First-principles data

Q: What does r2SCAN+rVV10 give for Fr2TlAgI6 (space group #225)?
A: The Im ε_inter at ħω = 0.5 eV is 6.4, the Im ε_inter at ħω = 0.75 eV is 8.5, the Im ε_inter at ħω = 1 eV is 7.6, the Im ε_inter at ħω = 1.25 eV is 5.1, the Im ε_inter at ħω = 1.5 eV is 4.0 and the Im ε_inter at ħω = 2 eV is 1.7.

Q: What does DFT-r2SCAN give for Mg6Pd5Zn (space group #71)?
A: The 4d-projected local density of states at the Fermi level per eV per palladium atom is 0.16 and the 3d-projected local density of states at the Fermi level per eV per zinc atom is 0.005.

Task: estimate the DFT-r2SCAN result for Sc2PtAs (space group #38).
Answer: DOS at the Fermi level 0.36 per eV per atom

Q: What does r2SCAN+rVV10 give for Ba2Y2Bi2S (space group I4/mmm)?
A: The principal EFG component V_zz at the Ba site is -6.68 ×10²¹ V/m², the electric field gradient asymmetry η at the barium nucleus is 0.00, the modulus of the barium nuclear quadrupole coupling e²Qq/h is 38.1 MHz, the highest pure quadrupole resonance frequency of barium is 19.1 MHz, the principal EFG component V_zz at the Y site is -12.5 ×10²¹ V/m² and the electric field gradient asymmetry η at the yttrium nucleus is 0.44.